AlTi₄N₃ MAX phase by optB88-vdW (remark: doubtful: it includes the strain energy of another functional's geometry) => formation energy -1.81 eV per atom
NbTaIn₂P₄Cl₄, 2D sheet by PBE => formation energy -0.49 eV per atom
ordered Sn₀.₅Ge₀.₅Te in Pm, No. 6 by PBEsol => formation energy -0.18 eV per atom
TaW3S4Se4 in P3m1 by PBE (remark: doubtful: it includes the strain energy of another functional's geometry) => formation energy -0.74 eV per atom